Simulation summary

With DFT-r2SCAN, we obtain for a Ga atom (neighbours O at 1.82, 1.84, 1.86 and 1.86 Å; nearest metal Ga at 2.97 Å; 4.01 Å from the defect) at an O vacancy holding one H (charge 0; as H on metal; the missing O was bonded to 3 Ga; nearest metals Ga at 1.9 Å, Ga at 2.1 Å, Ga at 2.1 Å, Ga at 3.1 Å and Ga at 3.6 Å) in Ga₂O₃ (amorphous) (remark: a learned potential made the glass; this form is never the stable one in HSE06) an integrated s spin density within the atom's PAW sphere of 0.009 electrons, a p component of the local spin magnetization in the PAW sphere of 0.007 electrons and a local d spin magnetization in the PAW sphere of 0.001 electrons.
Calculations on an In atom (neighbours O at 2.06, 2.12, 2.13 and 2.31 Å; nearest metal Ga at 3.11 Å; 2.02 Å from the defect) with the most spin in its sphere at an O vacancy (charge +1; the missing O was bonded to 1 In and 2 Ga; nearest metals Ga at 2.0 Å, In at 2.0 Å, Ga at 2.5 Å, Ga at 3.0 Å and Ga at 3.4 Å) in non-crystalline In-Ga oxide of metal composition In:Ga = 1:2 with HSE06 on r2SCAN geometries (remark: a learned potential made the glass; this form is never the stable one in HSE06) yield an integrated s spin density within the atom's PAW sphere of 0.125 electrons, a p component of the local spin magnetization in the PAW sphere of 0.080 electrons and a local d spin magnetization in the PAW sphere of 0.011 electrons.